## K<sub>2</sub>CdH<sub>2</sub>Br<sub>2</sub> (P4/mmm, no. 123)
r2SCAN+D3(BJ) results
mass per unit volume: 3.337 g/cm3
mean nearest-neighbour (NN) spacing: 2.583 Å
cell length a: 4.287 Å
lattice parameter c: 9.542 Å
⟨d⟩ from the Cd site to its 4 NNs: 2.144 Å

## Mg<sub>2</sub>HfSiO<sub>6</sub> (Cc, no. 9)
GGA-PBEsol results
mass per unit volume: 5.239 g/cm3
mean nearest-neighbour (NN) spacing: 1.832 Å
cell length a: 10.55 Å
length of lattice vector b: 8.831 Å
lattice parameter c: 5.221 Å
conventional unit cell angle β: 113.7 degrees

## BaAl<sub>2</sub>HfO<sub>6</sub> (R32, no. 155)
GGA-PBEsol results
mass per unit volume: 7.170 g/cm3
mean nearest-neighbour (NN) spacing: 1.993 Å
cell length a: 5.340 Å
lattice parameter c: 13.11 Å

## BiPO<sub>4</sub> (Cmmm, no. 65)
GGA-PBEsol results
mass per unit volume: 7.275 g/cm3
mean nearest-neighbour (NN) spacing: 1.814 Å
cell length a: 6.879 Å
length of lattice vector b: 7.003 Å
lattice parameter c: 2.881 Å
⟨d⟩ from the P site to its 6 NNs: 1.770 Å
expt.: BiPO4 (P21/m): density = 6.323 g/cm³

## HfZrSi<sub>4</sub> (F222, no. 22)
GGA-PBE results
mass per unit volume: 6.424 g/cm3
mean nearest-neighbour (NN) spacing: 2.653 Å
cell length a: 5.089 Å
length of lattice vector b: 8.668 Å
lattice parameter c: 8.955 Å
⟨d⟩ from the Zr site to its 10 NNs: 2.830 Å

## ZnCl<sub>2</sub> (R-3m, no. 166)
rVV10 results
mass per unit volume: 3.489 g/cm3
mean nearest-neighbour (NN) spacing: 2.497 Å
cell length a: 3.602 Å
lattice parameter c: 17.32 Å
⟨d⟩ from the Zn site to its 6 NNs: 2.497 Å
expt.: ZnCl2 (phase not stated): density = 2.9 g/cm³ (298 K)

## InW<sub>3</sub> (Fm-3m, no. 225)
GGA-PBEsol results
mass per unit volume: 16.63 g/cm3
mean nearest-neighbour (NN) spacing: 2.785 Å
cell length a: 6.432 Å
⟨d⟩ from the W site to its 8 NNs: 2.785 Å

## Ga5PSb4 (R3m)
GGA-PBE results
mass per unit volume: 5.118 g/cm3
mean nearest-neighbour (NN) spacing: 2.593 Å
cell length a: 4.302 Å
lattice parameter c: 52.63 Å
⟨d⟩ from the Ga site to its 4 NNs: 2.635 Å